Computed values

Compound; Symmetry; Case; Functional; Remark; Result
Sr2ZnSnS5; No. 36; -; r2SCAN meta-GGA; -; "strongest infrared line 155 cm-1; strongest infrared line's intensity 791 km/mol; total infrared intensity 3415 km/mol; highest polar longitudinal frequency 356 cm-1"
alpha-PbO2-type GeO2; -; temp. 600 K; r2SCAN meta-GGA; -; "lattice thermal conductivity (a) 13 W/(m K); lattice thermal conductivity (b) 11 W/(m K); lattice thermal conductivity (c) 14 W/(m K)"
Sc4Hf3O12; No. 2; -; r2SCAN meta-GGA; -; theoretical band gap 4.8 eV
KMgCl3; No. 127; -; r2SCAN meta-GGA; -; "electronic permittivity 2.67; ionic permittivity 7.57; refractive index 1.63; birefringence 0.003; reflectance below the gap 0.058; electronic polarisability 10.3 Å³ per formula unit"
Nd2HfS5; No. 62; -; r2SCAN meta-GGA; -; "vibrational free energy (50 K) 36 meV/atom; vibrational free energy (100 K) 33 meV/atom; vibrational free energy (200 K) 16 meV/atom; vibrational free energy (298 K) -10 meV/atom; vibrational free energy (600 K) -135 meV/atom; vibrational free energy (1000 K) -358 meV/atom"
BiGaO3; P4mm; -; r2SCAN meta-GGA; -; volume 13 Å³ per atom
Bi2OSe2; P4/nmm; at 300 K; r²SCAN+rVV10; -; "frequency below which heat is carried in 100 nm grains (50%) 61 cm-1; frequency below which heat is carried in 100 nm grains (90%) 149 cm-1"
Rb2BaU2O7; No. 139; -; r²SCAN+U; "has imaginary modes; without LO-TO splitting"; highest zone-center phonon 692 cm⁻¹
TbAsO4; No. 141; temp. 600 K; r2SCAN meta-GGA; -; "frequency below which heat is carried in 100 nm grains (50%) 76 cm-1; frequency below which heat is carried in 100 nm grains (90%) 254 cm-1"
BaGaSnH; P3m1; at 300 K; r2SCAN meta-GGA; -; "median free path (heat carriers) 34 nm; median speed (heat carriers) 1.9 km/s; median lifetime (heat carriers) 17 ps"
Ba3ZrIr2O9; No. 194; temp. 300 K; r2SCAN meta-GGA; -; "frequency below which heat is carried in 100 nm grains (50%) 65 cm-1; frequency below which heat is carried in 100 nm grains (90%) 268 cm-1"
Y2Pd2O7; No. 227; temp. 300 K; r2SCAN meta-GGA; -; "frequency below which heat is carried (50%) 61 cm-1; frequency below which heat is carried (90%) 167 cm-1"
Mg31NiO32; No. 221; -; r²SCAN+U and HSE06; -; "strongest infrared line 400 cm-1; strongest infrared line's intensity 35855 km/mol; total infrared intensity 37920 km/mol; highest polar longitudinal frequency 718 cm-1"
ZnBeSe2; No. 115; temp. 300 K; r2SCAN meta-GGA; -; "lattice thermal conductivity (a) 24 W/(m K); lattice thermal conductivity (b) 24 W/(m K); lattice thermal conductivity (c) 18 W/(m K)"
Sr2HfS4; Pbam; -; r²SCAN + spin-orbit coupling; -; undoped Seebeck coefficient with scattering by density of states (900 K) -187 μV/K
Ti4C3N; No. 221; -; r2SCAN meta-GGA; -; "mean on site force constant (Ti) 267 N/m; mean on site force constant (C) 261 N/m; mean on site force constant (N) 226 N/m"
CrSi2-type TaGe2; -; -; PBEsol + spin-orbit coupling; -; "superconducting temperature at other mu star (0.10) 2.4 K; superconducting temperature at other mu star (0.16) 0.76 K"
RbFeCl4; No. 62; -; r²SCAN+U+rVV10; has imaginary modes; "most imaginary phonon frequency -24 cm-1; highest phonon frequency 415 cm-1; highest longitudinal phonon frequency at gamma 414 cm-1"
BaSr4S5; No. 71; temp. 600 K; r²SCAN+rVV10; -; "lattice thermal conductivity (a) 3.5 W/(m K); lattice thermal conductivity (b) 3.4 W/(m K); lattice thermal conductivity (c) 2.7 W/(m K)"
Y3O3S; No. 148; electrons in the conduction band; r²SCAN + spin-orbit coupling; The undoped crystal's own electrons and holes change the coefficient by 10 μV/K or more up to 10¹⁸ per cm³ at 900 K, and the second set's often at heavier doping and lower temperature too. Those values hang on the gap, and on giving electrons and holes the same relaxation time. r2SCAN usually makes a gap too narrow. HSE06 gives these bands a gap of 1.39 eV; "highest power factor over relaxation time (300 K) 6.6 ×10¹⁰ W/(m K² s); highest power factor over relaxation time (600 K) 18 ×10¹⁰ W/(m K² s); highest power factor over relaxation time (900 K) 30 ×10¹⁰ W/(m K² s)"
CsSbO(OH)4; No. 2; -; HSE06 hybrid DFT; -; "electronic permittivity 2.58; refractive index 1.61; birefringence 0.034; reflectance below the gap 0.054; electronic polarisability 11.4 Å³ per formula unit"
Sc3BS6; Cmc21; -; r2SCAN meta-GGA; -; "switching barrier upper bound 251 meV/atom; polar well depth upper bound 189 meV/atom; ideal switching field upper bound 529 MV/cm; non-polar reference's energy above the crystal 189 meV/atom"
SrGe4O9; No. 150; -; r2SCAN meta-GGA; without LO-TO splitting; highest zone-center phonon 919 cm⁻¹
LaIr2B2; No. 70; -; r2SCAN meta-GGA; -; "rms displacement at 298 K (B, a) 0.092 Å; rms displacement at 298 K (B, b) 0.077 Å; rms displacement at 298 K (B, c) 0.080 Å"